Calculated properties

Calculations on the yttrium vacancy (V(Y)) in monoclinic YTa₃N₆ (space group P2₁/m, no. 11) (at the chemical potentials of the host's decomposition phases) with r2SCAN with HSE06 band edges (remark: further charges may be stable) yield a ΔE_f(q = +3) with the Fermi energy at the VBM of 0.94 eV, a ΔE_f(q = +2) with the Fermi energy at the VBM of 2.04 eV, a ΔE_f(q = +1) with the Fermi energy at the VBM of 3.03 eV, a ΔE_f(q = 0) with the Fermi energy at the VBM of 3.90 eV, a ΔE_f(q = -1) with the Fermi energy at the VBM of 4.53 eV and a ΔE_f(q = -3) with the Fermi energy at the VBM of 5.17 eV.

With r2SCAN, we obtain for a (010) slab of monoclinic LaY₂Ni₄Zn₂ (space group C2/m, no. 12) (outermost layer LaY₂Ni₄Zn₂, subsurface LaY₂Ni₄Zn₂) a vacuum work function of 3.42 eV.

With r2SCAN+rVV10 with HSE06 band edges, we obtain for a tin interstitial (Snᵢ) in chalcopyrite MgSnAs₂ (remark: further charges may be stable) an unpaired-electron count n_unp at a net charge of +2 of 0.00, an unpaired-electron count n_unp at a net charge of +1 of 1 and an unpaired-electron count n_unp at a net charge of 0 of 0.00.

Calculations on a (011) slab of monoclinic GeBr₂F₁₀ (space group P2₁/c, no. 14) (outermost layer F (out of 3 F), subsurface F, Br, F, F, 2 F (out of 3 F) and BrF, from the bulk band edges) with HSE06 yield an EA of 4.65 eV.